{"compound": "O-transfer step from adsorbed CH2CO to the Rh(100) surface, CH2CO* → CH2C* + O*", "method": "rev-vdW-DF2", "C-O bond length in the transition state (breaking bond) [Å]": 2.10, "ν‡ (magnitude of the imaginary frequency, fixed slab) [cm^-1]": 372, "Bader charge on the adsorbate in the transition state (net) [e]": -0.80, "zero-point energy contribution to the forward activation barrier [eV]": -0.06}
{"compound": "reaction CH3OH* → CH3* + OH* on Ir(211) precovered with 1.6 hfac per nm²", "system": "1.82 nm² cell, hfac: hexafluoroacetylacetonate", "method": "rev-vdW-DF2", "C-O bond length in the transition state (breaking bond) [Å]": 2.00, "ν‡ (magnitude of the imaginary frequency, fixed slab) [cm^-1]": 542, "Bader charge on the adsorbate in the transition state (net) [e]": -0.01, "zero-point energy contribution to the forward activation barrier [eV]": -0.14}